Computed values

We ran r2SCAN+SOC on tetragonal AgZn2BO4 (space group I-42m, no. 121) (remark: The undoped crystal's own electrons and holes change the coefficient by 10 μV/K or more up to 10¹⁹ per cm³ at 900 K, and the second set's often at heavier doping and lower temperature too. Those values hang on the gap, and on giving electrons and holes the same relaxation time. r2SCAN usually makes a gap too narrow. HSE06 gives these bands a gap of 2.09 eV) and found that its a-axis electrical conductivity per relaxation time σ/τ of the undoped material at 600 K is 0.0014 ×10¹⁸ per Ω m s, its a-axis electrical conductivity per relaxation time σ/τ of the undoped material at 900 K is 0.049 ×10¹⁸ per Ω m s, its c-axis electrical conductivity per relaxation time σ/τ of the undoped material at 600 K is 0.0011 ×10¹⁸ per Ω m s and its c-axis electrical conductivity per relaxation time σ/τ of the undoped material at 900 K is 0.039 ×10¹⁸ per Ω m s.
We ran DFT-r2SCAN on monoclinic YSc3O6 (space group P21/m, no. 11) and found that its relative change in cell parameter a (%) for a relative volume change of 1% is 0.40, its axial strain εb (%) at a volume strain of 1% is 0.33 and its relative change in cell parameter c (%) for a relative volume change of 1% is 0.28.
When hexagonal trisodium antimonide (space group P63/mmc, no. 194) is calculated with r2SCAN+rVV10 and r2SCAN, the electron Fröhlich parameter αe is 0.552, the stabilisation energy of the electron polaron is 11 meV, the electron polaron mass is 0.13 m₀, the αh is 1.80, the polaron binding energy Ep (holes) is 35 meV and the effective mass of the hole polaron is 2.6 m₀.
When InI (Cmcm) is measured, the electronic permittivity is 7.7. When orthorhombic indium monoiodide (InI) (space group Cmcm, no. 63) is calculated with r2SCAN+rVV10 and r2SCAN, the frequency of the most intense Raman mode is 89 cm⁻¹, the area % of the strongest Raman peak is 57, the Raman scattering efficiency of the most intense mode is 9300 ×10⁻⁹ per cm per sr, the Raman scattering efficiency integrated over the whole spectrum is 16000 ×10⁻⁹ per cm per sr and the ⟨ε∞⟩ is 9.10.
When hexagonal CaCuAs (space group P63/mmc, no. 194) is calculated with r2SCAN+SOC (remark: The undoped crystal's own electrons and holes change the coefficient by 10 μV/K or more up to 10¹⁹ per cm³ at 300 K, up to 10¹⁹ at 600 K and up to 10²⁰ at 900 K, and the second set's often at heavier doping and lower temperature too. Those values hang on the gap, and on giving electrons and holes the same relaxation time. r2SCAN usually makes a gap too narrow. HSE06 gives these bands a gap of 0.48 eV), the thermopower S (undoped, a direction, 300 K) is 115 μV K⁻¹, the thermopower S (undoped, a direction, 600 K) is 97 μV K⁻¹, the thermopower S (undoped, a direction, 900 K) is 84 μV K⁻¹, the thermopower S (undoped, c direction, 300 K) is -184 μV K⁻¹, the thermopower S (undoped, c direction, 600 K) is -169 μV K⁻¹ and the thermopower S (undoped, c direction, 900 K) is -169 μV K⁻¹.
When monoclinic barium trifluoromethanesulfonate (BaC2S2O6F6) (space group C2/c, no. 15) is calculated with r2SCAN+rVV10, the RMS atomic displacement (S, a axis, 298 K) is 0.140 angstrom, the rms displacement of S along the b axis at 298 K is 0.122 angstrom, the root mean square atomic displacement (S, ∥ c, 298 K) is 0.131 angstrom, the RMS atomic displacement (O, a axis, 298 K) is 0.177 angstrom, the rms displacement of O along the b axis at 298 K is 0.147 angstrom and the root mean square atomic displacement (O, ∥ c, 298 K) is 0.150 angstrom.
When OsSb2 (space group Pnnm) (at 600 K) is calculated with DFT-r2SCAN, the force from third-order IFCs as % of that from second-order IFCs at classical thermal displacements is 18, the four-phonon scattering as a percentage of all scattering of heat-carrying phonons is 10 and the coherence contribution to lattice thermal conductivity in percent is 1.
We ran r2SCAN+rVV10 on triclinic ZnGa2TeSe3 (space group P1, no. 1) (T = 300 K) and found that its force from third-order IFCs as % of that from second-order IFCs at classical thermal displacements is 18, its four-phonon scattering as a percentage of all scattering of heat-carrying phonons is 8 and its coherence contribution to lattice thermal conductivity in percent is 1.